Calculated properties

[r²SCAN ΔSCF] amorphous Al2O3 between TiN(001) electrodes, Al atom (bonded to 4 O at 1.74 to 1.78 Å; 4.9 Å into the amorphous Al2O3 from the electrode's outer plane) in a stack (remark: atoms' shifts narrowly missed their lab check; one small model of the interface; the stack has a lower, rebuilt form; the oxide's binding energies are probably too high): Al 2p binding energy relative to the Fermi level, calibrated to one measured line = 75.70 eV